Computed values

1. La3Zn (P4/mmm, tetragonal): r2SCAN meta-GGA absorption of a small sphere in water (400 to 700 nm) 16 μm²/μm³, absorption of a small sphere in water (700 to 1350 nm) 4.4 μm²/μm³
2. BaZnOSe (Cmcm): r2SCAN meta-GGA hole mass (along c) 0.36 m_e, hole mass (along b) 1.5 m_e, hole mass (along a) 1.9 m_e